## reaction CH2CHC(O)CHCHCHCH* + O* → CH2CHC(O)CHCHCHC* + OH* on the Ni(111) surface
harmonic transition-state theory on RPBE//rev-vdW-DF2 results
remark: close to its periodic image, so may depend on the cell's size
log10(kf/s⁻¹) at 200 °C, per site at unit coverages: 0.1
log10(kf/s⁻¹) at 300 °C, per site at unit coverages: 2.5
log10(kf/s⁻¹) at 400 °C, per site at unit coverages: 4.1
base-10 logarithm of the per-site reverse rate constant in s⁻¹ at 300 °C and unit coverages: 4.0

## gaseous CoO(OH)2, name: dihydroxooxocobalt
ωB97X-D3(BJ) results
stockholder (Hirshfeld) charge on Co: 0.52 e
Hirshfeld charge of the monatomic O ligand on the Co center: -0.22 e
charge on each hydroxyl ligand (Hirshfeld): -0.15 e
Hirshfeld spin population ρ_spin(Co): 1.93
Hirshfeld ρs of the terminal O at the central Co: 0.77
Hirshfeld spin population on each OH ligand: 0.15

## OH-terminated 4H-SiC(0001) (one OH per surface Si atom), Cl atom (in ClMoO2; bonded to Mo) of the adsorbed product of the step O-H* + MoO2Cl2 → O-MoO2Cl* + HCl, coverage 1.02 per nm²
PBEsol ΔSCF on r2SCAN+rVV10 geometries results
remark: its lab check passed, but had no case like this; an idealized termination; the product may have lower forms
Cl 2p3/2 binding energy (referenced to the vacuum level of the adsorbate-free surface, calibrated to one measured line): 203.37 eV

## α-Ge, Va_Ge–N_Ge center, at the measured lattice, charge -3, atom: Ge with 1 N at 1.95 Å and 3 Ge at 2.47 to 2.53 Å, 2.0 Å from the defect
r2SCAN ΔSCF results
remark: such values missed their lab check; one k-point can split like atoms by about 0.3 eV
initial-state term of ΔEB(Ge 2p) (defective minus perfect crystal): -0.12 eV

## the gas-phase dissociative electron attachment e⁻ + Ge(GeH3)Cl3 → GeCl3 + GeH3⁻
ωB97M-V//ωB97X-D3(BJ) results
remark: not checked against measurements
minimum energy thermochemically required for the reaction at 0 K: 1.19 eV

## wurtzite GaN [P63mc, no. 186], H_i–F_i center, charge 0, Cs symmetry, local vibrational mode: the highest of 8, mainly a stretch of N-H
r2SCAN results
1D anharmonic fundamental frequency along this mode: 3417 cm⁻¹
anharmonic wavenumber of the first overtone: 6698 cm⁻¹
anharmonic fundamental wavenumber with deuterium substituted for hydrogen: 2516 cm⁻¹
ν(H)/ν(D) (anharmonic): 1.358
relative anharmonic shift from the harmonic wavenumber: -3.9 %

## the aqueous oxidation of the Si-Si bond of Si(SiH3)2(OH)-SiH3 (a cluster model of silicon) by HO2⁻, 1 further explicit water, etchant at 1 mol/L, multistep oxidation
PBE0-D3(BJ)/SMD//B3LYP-D4 results
remark: this method missed its lab check; the vibrations don't confirm a saddle; with so few waters the separated reactants lie too high, so the etchant seems too reactive
Gibbs free energy of TS2 (Si–O formation, Si–Si and O–O cleavage, H transfer) relative to the separated reactants at 25 °C: 1.8 kJ mol⁻¹

## free-standing (100) slab of monoclinic (P21/c) ZrO2 with 2 cation layers, bare
r2SCAN+rVV10 results
remark: not checked against measurements; the k-mesh can miss a band edge
electron affinity E_vac − EC (bulk EC, avg. of both faces): 3.34 eV

## Cr–Re pair (neutral atoms, isolated), lowest electronic state found, head-on collision, by centre-of-mass energy
scalar-relativistic LDA results
remark: not checked against measurements; lacks spin-orbit coupling, which matters here
distance of closest approach at 1 eV: 1.508 Å
distance of closest approach at 3 eV: 1.466 Å
distance of closest approach at 10 eV: 1.370 Å
distance of closest approach at 30 eV: 1.231 Å
distance of closest approach at 100 eV: 1.033 Å

## CH3-covered N-terminated ε-TaN(10-11) surface, 1.12 nm² cell
rev-vdW-DF2 results
work function at a coverage of 7.1 per nm²: 4.57 eV
mean net charge per adsorbate from Bader analysis, coverage 7.1 per nm²: -0.48 e
work function at a coverage of 8.9 per nm²: 4.07 eV
mean net charge per adsorbate from Bader analysis, coverage 8.9 per nm²: -0.33 e
work function at a coverage of 10.7 per nm²: 3.54 eV
mean net charge per adsorbate from Bader analysis, coverage 10.7 per nm²: -0.24 e

## BaZn5 [Cmcm, no. 63], r2SCAN structure, axes c < b < a
LAK results
specific Sharvin conductance, (111) plane: 0.414 ×10¹⁵ S/m²

## anatase O2Ti [I41/amd, no. 141], point defect W_i, in the growth that favours it most, with chemical potentials relative to the elements of 0 eV for W
r2SCAN with HSE06 band edges results
remark: a lower state may be missing; an unsure finite-size correction; not checked against measurements
formation energy at the VBM for charge state +6: -15.60 eV
formation energy at the VBM for charge state +5: -13.11 eV
E_form (EF at midgap): -4.71 eV

## antipolar orthorhombic (Pbca) ZrO2 with Si on 6.25% of cation sites and uncompensated O vacancies on 3.12% of O sites, stress-free, one quasi-random Zr30Si2O62 cell
r2SCAN+rVV10 results
remark: not checked against measurements
smallest pseudocubic lattice constant: 5.011 Å
intermediate edge length of the pseudocubic cell: 5.088 Å
longest pseudocubic lattice constant: 5.236 Å

## amorphous Si3N4 with 4.3 NH2 and 4.3 NH per nm², dichlorobis(cyclopentadienyl)hafnium adsorbed on a full inhibitor layer of acetic acid (bound by AcOH + NH2* → C2H3O2* + NH3; 4.3 per nm²), less one molecule per cell,, 1.16 nm² cell
ωB97M-V//r2SCAN+rVV10 results
remark: not checked against measurements; one patch of a glass that a learned potential made; the slab has a lower form
adsorption energy for molecular (undissociated) adsorption, negative if favourable: -1.20 eV

## gas-phase reaction CH3C(CH2)OH → CH3CCH + H2O
PBE0-D3(BJ) results
remark: not checked against measurements
ΔH_rxn at 298 K: 140.6 kJ mol⁻¹
entropy change on reaction at a temperature of 298 K and a pressure of 1 bar: 149 J/(mol K)

## gaseous Ge(O)H2, name: dihydridooxogermanium
ωB97M-V//ωB97X-D3(BJ) results
remark: not checked against measurements
VEA: 0.46 eV
adiabatic electron affinity EA_ad: 1.08 eV
anion vertical detachment energy: 1.93 eV

## reaction chain-C6* → CCCC* + C2* on Si-terminated tetragonal WSi2(112), chain-C6: a chain of bare carbon atoms
r2SCAN+rVV10//rev-vdW-DF2 results
remark: not checked against measurements
surface reaction energy ΔE, each adsorbate in its own cell: 1.31 eV

## pair of (001) TiN electrodes separated by amorphous HfO2 and amorphous SiO2 (stack enriched in O by 1.7 atoms/nm²), O atom (bonded to 3 Hf at 2.01 to 2.36 Å; 2.8 Å from the defect's centre; 4.3 Å into the amorphous HfO2 from the electrode's outer plane) at C on O's site (2.1 Å into the amorphous HfO2 from the electrode's outer plane) in a stack
LAK ΔSCF on r2SCAN geometries results
remark: atoms' shifts narrowly missed their lab check; one small model of the interface; includes a wider rearrangement of the stack; the shift's zero is unsure by a few tenths of an eV
EB(O 1s) − ⟨EB⟩(O 1s in defect-free amorphous HfO2, 3–5.5 Å from the metal): -0.30 eV

## first transition state in the aqueous cleavage of the Ta-O bond of TaO(OH)2-OTaO(OH)2 (a cluster model of Ta2O5) by H2O2 (keeping its O-O bond), 3 further explicit waters, etchant at 1 mol/L, a path on which the metal first binds the new group; at this point: Ta-O forms
ωB97M-V/SMD//B3LYP-D4 results
Ta-O Wiberg bond order (bond to the leaving group): 0.94
IAO partial charge of the central Ta: 2.03 e
leaving O atom charge (IAO): -0.80 e
Wiberg index of the developing Ta···O bond: 0.05

## bare TiN(100) slab, W(CO)6 adsorbed on a full inhibitor layer of butanethiol (bound by BuSH → C4H9S* + ½ H2; 5.6 per nm²), 1.78 nm² cell, gas at 10 Pa
transition-state theory on optB88-vdW//r2SCAN+rVV10 results
remark: not checked against measurements; its electronic state is in doubt; the reference layer relaxed to a lower form; with estimated vibrations
log10 θeq of the intact molecule at 250 °C, neglecting reactions: -9.4

## 2H-Se2W [P63/mmc, no. 194], point defect Sb_Se, with the pure elements as reservoirs
r2SCAN+rVV10 with HSE06 band edges results
remark: not checked against measurements
E_form (EF at midgap): 1.88 eV
defect charge state q (EF at midgap): -1 e

## oxygen vacancy (V_O) in amorphous indium zinc oxide with In:Zn = 1:1, 162-atom sample no. 7
HISS + transition-state theory with r2SCAN prefactors results
remark: a learned potential made the glass; not checked against measurements; corrected for the glass's own relaxation
log10 diffusion coefficient (cm²/s) of the defect with charge +2 at T = 100 °C: -22.2
log10 diffusion coefficient (cm²/s) of the defect with charge +2 at T = 200 °C: -17.9
log10 diffusion coefficient (cm²/s) of the defect with charge +2 at T = 300 °C: -15.1
log10 diffusion coefficient (cm²/s) of the defect with charge +2 at T = 400 °C: -13.1

## wurtzite-type AlN, stress-free, uniform polarization reversal through the layered hexagonal structure
LDA results
remark: the same calculation in r2SCAN+rVV10 missed its lab check; real films switch at far lower fields
homogeneous-switching coercive field from the path's steepest slope, forward: 28.4 MV/cm
intrinsic Ec from the steepest slope of the path (backward): 28.4 MV/cm

## Al2Pt [Fm-3m, no. 225], point defect F_i, most stable site, F next to 2 Al and 1 Pt
r2SCAN results
Bader charge on F: -0.95 e
Bader atomic volume of fluorine: 11.3 Å3

## bulk crystalline AlF3 [R-3c], etch reaction AlF3(s) + Hhfac(g) → AlF2(hfac)(g) + HF(g)
r2SCAN+rVV10 results
overall reaction energy per removed atom: 2.48 eV

## sphalerite-type ZnO with Ca occupying 33.3% of the cation sublattice, stress-free, one quasi-random Zn32Ca16O48 cell
HSE06 on r2SCAN+rVV10 geometries results
remark: not checked against measurements
energy relative to the wurtzite-type (B4) structure: 45.8 meV per formula unit

## the reaction Ti(N(CH3)2)2Cl* + AlH3Cl* → TiH(N(CH3)2)2Cl* + AlH2Cl* on Al-terminated γ-TiAl(110)
harmonic transition-state theory on optB88-vdW//rev-vdW-DF2 results
remark: the same calculation in rev-vdW-DF2 missed its lab check on barriers; a bond is so stretched that an adsorbate may be little more than its pieces
log10(kf/s⁻¹) at 200 °C, per site at unit coverages: 9.3
log10(kf/s⁻¹) at 300 °C, per site at unit coverages: 9.9
log10(kf/s⁻¹) at 400 °C, per site at unit coverages: 10.4
base-10 logarithm of the per-site reverse rate constant in s⁻¹ at 300 °C and unit coverages: 8.8

## amorphous In-Ga-Zn-O (In:Ga:Zn = 3:1:1), O atom (neighbours Ga at 1.85 Å (which has 4 O), In at 2.10 Å (5 O), In at 2.19 Å (6 O)), defect-free, quenched sample 2, 1 eV broadening, energy scale calibrated to ZnO's measured peak
r2SCAN with a full core hole results
remark: such values missed their lab check; a learned potential made the glass
onset energy of the oxygen K-edge NEXAFS spectrum at the 0.25 Mb level: 532.02 eV
centre of gravity of the oxygen K-edge X-ray absorption spectrum over 528–548 eV: 538.21 eV
O K-edge NEXAFS peak position (1st of 2): 533.8 eV
O K-edge absorption peak energy (2nd of 2 peaks): 537.5 eV

## Cu_5 on clean ZrN(100), lowest form found, unreacted with the surface
RPBE results
remark: the same calculation in r2SCAN+rVV10 missed its lab check; the program warned about an electronic state; the flat form isn't level
ΔE for detaching one adatom to infinite separation on the surface: 0.69 eV

## AlNi [Pm-3m, no. 221], C bound to the Al vacancy, C next to 5 Ni and 1 Al, host Ni displaced off the lattice sites, including the vacancy's formation, C taken from diamond, removed Al referred to the pure element
r2SCAN+rVV10 on rescaled r2SCAN geometries results
remark: not checked against measurements
solution energy without ZPE correction: 4.17 eV

## niobium-doped 2H-WSe2 (P63/mmc) at a doping level of 3.2×10²⁰ atoms/cm³ (2% W-site substitution), bulk layered crystal, periodic array of neutral dopants, at the undoped r2SCAN+rVV10 lattice, no spin-orbit coupling
LAK on r2SCAN+rVV10 geometries results
remark: not checked against measurements
Fermi level depth below the valence band maximum (undoped host, rigid-band approximation, same hole concentration): 0.207 eV
density of states at EF with the host bands unperturbed and EF shifted to give the same hole concentration: 2.4e+21 per eV per cm³

## gas-phase dissociation Si(SiMe3)Cl3 → Si(SiMe3)Cl2 + Cl
B2GP-PLYP-D3(BJ)//ωB97X-D3(BJ) results
remark: not checked against measurements
bond dissociation energy at 0 K: 4.56 eV